Computed values

Task: estimate the HSE06 result for TiCd2Sn (#123).
Answer: formation energy from the elements -0.1 eV per atom